Calculated properties

Q: What does PBE give for diamond cubic Si [Fd-3m] (remark: without LO-TO splitting)?
A: The highest-frequency Γ mode without LO–TO splitting is 502 1/cm.
As measured, it has a highest zone-centre phonon of 520.2 cm⁻¹ (diamond, single crystal, 298 K, Raman scattering).